Calculated properties

YScAlN3 (P2/c), 2 + 2 superlattice by DFT-PBEsol => mean bond length at the Sc site for 6-fold coordination 2.240 angstrom, mean bond length at the Al site for 6-fold coordination 2.162 angstrom